1. ordered Ga0.625Al0.375Sb0.5As0.5 (Amm2), +3% uniaxial deformation along [100]: B1WC calculated smallest direct gap 0.782 eV
2. ordered Mg0.5Cd0.25Zn0.25O (R-3m), under an applied pressure of 5 GPa: HSE06 calculated smallest direct gap 3.569 eV
3. YTeF (P63mc): PBEsol calculated smallest direct gap 1.342 eV
4. CaAg2S2 (P-3m1): SCAN calculated smallest direct gap 1.203 eV
5. gallium niobate (GaNbO4) (I-4): HSE06 calculated smallest direct gap 6.576 eV
6. ordered In1.25Ga0.25Al0.5O3 (P1): LDA calculated smallest direct gap 1.948 eV
7. ZnSn2O5 (Cmcm): LDA calculated smallest direct gap 1.199 eV
8. LiAgGa2S4 (I-42m), biaxially strained by +1.2% in the (001) plane: GW (G0W0 from r²SCAN) calculated smallest direct gap 2.837 eV
9. cesium tellurate (Cs2TeO4) (I4/mmm), keeping the Rb2TeO4 lattice: PBEsol0 calculated smallest direct gap 4.373 eV
10. AgTlSe (Pnma): rVV10 calculated smallest direct gap 0.557 eV
11. ordered SrTe0.25Se0.75 (R-3m), keeping the Ba4TeSe3 lattice: optB88-vdW calculated smallest direct gap 1.686 eV
12. SrAg2PbCl6 (R-3), at 4.5 GPa: HISS calculated smallest direct gap 5.220 eV
13. ordered Hf0.25Zr0.5Ti0.25O2 (I-42m), biaxially strained by +1% in the (001) plane: r²SCAN+D3(BJ) calculated smallest direct gap 4.002 eV
14. Zn4OS3 (Pmn21): GLLB-SC calculated smallest direct gap 3.031 eV
15. ordered Zn0.5Cd0.5SiP1.5As0.5 (P1): HSE06 calculated smallest direct gap 2.026 eV
16. Ni2In-type barium fluoride: SCAN0 calculated smallest direct gap 9.412 eV; vs measured: BaF2 (fluorite, Fm-3m): smallest direct gap = 11.0 eV (single crystal, Γ15-Γ1 interband transition, above exciton peak, reflection spectra)
17. PbAl2ZrO6 (P-3m1): HSE06 calculated smallest direct gap 2.368 eV
18. zincblende cadmium sulphide, -1.5% uniaxial deformation along [111]: HSE06 calculated smallest direct gap 2.089 eV; vs measured: unstrained CdS (sphalerite, F-43m): band gap = 2.42 eV (298 K)
19. RbGeSbBr6 (P312), +2% [0001] uniaxial strain, lateral dimensions fixed: MS-B86bl calculated smallest direct gap 2.867 eV
20. Rb2ZnCl2Br2 (I4/mmm): HSE06 calculated smallest direct gap 4.257 eV
21. In4AlPAs4 (R3m), -3% uniaxial strain along [11-20], other dimensions held: HSE06 calculated smallest direct gap 0.946 eV, energy relative to the unstrained cell 8.999 meV/atom, uniaxial stress, positive in tension -3.668 GPa
22. MgY2GeO6 (R-3): PBEsol calculated smallest direct gap 4.914 eV
23. 1T-PtS2 (P-3m1), +3.38% shear strain between [1-100] and [0001]: LDA calculated smallest direct gap 0.733 eV
24. ordered Mg0.4Hg0.2Cd0.4S (I-4m2), under an applied pressure of 1.5 GPa: HSEsol calculated smallest direct gap 2.075 eV
25. In7PAs6 (R3m), +2% uniaxial strain along [11-20]: r²SCAN (remark: doubtful: the gap is so narrow that the bands may be crossed or inverted) calculated smallest direct gap 0.099 eV
26. Mg2C (Fm-3m), -1.5% biaxial strain in the (001) plane: PBEsol calculated smallest direct gap 1.643 eV
27. AlB2N3 (P-4m2), +1.5% biaxial strain in the (001) plane: HSE06 calculated smallest direct gap 4.492 eV, energy relative to the unstrained cell 6.340 meV/atom, mean in-plane stress, positive in tension 9.489 GPa
28. SnGeSiO6 (P312), -3% biaxial strain in the (0001) plane: DD-r²SCANH calculated smallest direct gap 6.559 eV
29. CsRb2InBr3Cl (Pm), biaxially strained by +1.6% in the (001) plane: sX-LDA calculated smallest direct gap 3.715 eV
30. ordered Sc0.25In0.5Al0.25N (Amm2), under an applied pressure of 8 GPa: HSE06 calculated smallest direct gap 2.577 eV
31. potassium nitrite (KNO2) (Cm): DD-RSH-CAM calculated smallest direct gap 8.642 eV
32. BaHgO2 (P63/mmc): LAK calculated smallest direct gap 2.751 eV